{"formula": "C2 adsorbed on the Ni(111) surface", "xc": "rev-vdW-DF2", "shortest bond from adsorbate C to surface Ni [Å]": 1.84, "C-C bond length within the adsorbate [Å]": 1.34}
{"formula": "CH3N(CH3)CHCH2 adsorbed on NiAl(110) exposing both Al and Ni atoms", "xc": "rev-vdW-DF2", "shortest bond from adsorbate C to surface Ni [Å]": 2.08, "shortest bond from adsorbate N to surface Al [Å]": 2.14, "C-C bond length within the adsorbate [Å]": 1.42, "longest C-N bond length within the adsorbate [Å]": 1.48}